Computed values

(001)-oriented polar orthorhombic Hf<sub>0.5</sub>Zr<sub>0.5</sub>O<sub>2</sub> (space group Pca2_1) between short-circuited (110)-oriented molybdenum electrodes, 8 cation planes thick, ordered alloy, bcc Mo strained to fit the film, abrupt single-domain model, polarization counted from cubic fluorite, with V in place of all the outermost cations and 1/2 O added for each outermost cation at its top interface, polarized toward the top interface, planes counted from the interface that the polarization points away from; r²SCAN+rVV10 (remark: not checked against measurements); out-of-plane polar offset Δz(cation–anion) at cation plane 2 0.30 Å; out-of-plane polar offset Δz(cation–anion) at cation plane 3 0.31 Å; out-of-plane polar offset Δz(cation–anion) at cation plane 4 0.31 Å; out-of-plane polar offset Δz(cation–anion) at cation plane 5 0.32 Å; out-of-plane polar offset Δz(cation–anion) at cation plane 6 0.32 Å; out-of-plane polar offset Δz(cation–anion) at cation plane 7 0.34 Å